Calculated properties

With RPBE//r2SCAN+rVV10, we obtain for the etch step (*Si)GeBr3 + Br(g) → *Si• + GeBr4(g) (Br• breaking the last Ge-Si back bond, from the Ge side) on (111) surface of silicon with one H atop every top-layer Si atom (cell area 1.15 nm²) (remark: r2SCAN+rVV10 missed its lab check on barriers; a barrierless path may exist; semilocal DFT tends to lower or remove radicals' barriers; the saddle covers only a later part of the step) an activation barrier (from the adsorbed state) of 0.46 eV and an overall barrier (largest rise from any state to a later one, desorption included) of 0.46 eV.
Calculations on the reaction O-H* + O-Ru(C5H5)* → (O)2Ru* + CpH (later ligand exchange; following O-H* + RuCp2 → O-Ru(C5H5)* + CpH; the grafted Ru is bonded to one O and one OH of the surface) on amorphous SiO2 with a surface OH concentration of 4.1 per nm² (surface supercell of 1.45 nm²) with ωB97M-V//r2SCAN+rVV10 (remark: r2SCAN+rVV10 missed its lab check on barriers; a spin crossing wasn't calculated; may be largely strain; one patch of a glass that a learned potential made) yield an activation barrier of 1.36 eV, a reverse barrier (from the adsorbed products) of 0.32 eV and an overall barrier (largest rise from any state to a later one, desorption included) of 3.72 eV.